Calculated properties

Crystal, Symmetry, System, Theory, Calculated Eg^dir [eV]
B4PAsSb2, No. 160, "(11-20) slab, t_film = 8.7 Å", HISS, 1.559